When a N-for-Te substitution in cubic ZnTe [F$\bar{4}$3m, no. 216] (defects of charge -1 at 1 × 10²⁰ cm⁻³, no scattering by free electrons or holes) is calculated with PBEsol (partly with r2SCAN force constants) + T-matrix and Boltzmann transport (remark: the same calculation in r2SCAN missed its lab check on dopants that give free carriers), the average phonon-defect scattering rate at 0.5 THz due to the mass difference only is 0.071 ns⁻¹, the average phonon-defect scattering rate at 1 THz due to the mass difference only is 1.3 ns⁻¹, the average phonon-defect scattering rate at 1.5 THz due to the mass difference only is 9.5 ns⁻¹ and the average phonon-defect scattering rate at 2 THz due to the mass difference only is 31 ns⁻¹. When Gd on Ga's site in β-Ga2O3 [C2/m] (octahedral Ga site, neutral, 1e20 defects/cm³) is calculated with r2SCAN + T-matrix and Boltzmann transport (remark: this method missed its lab check), the average phonon-defect scattering rate at 1.5 THz due to the mass difference only is 0.92 ns⁻¹, the average phonon-defect scattering rate at 2 THz due to the mass difference only is 4.6 ns⁻¹, the average phonon-defect scattering rate at 3 THz due to the mass difference only is 50 ns⁻¹, the average phonon-defect scattering rate at 4 THz due to the mass difference only is 48 ns⁻¹ and the average phonon-defect scattering rate at 6 THz due to the mass difference only is 23 ns⁻¹.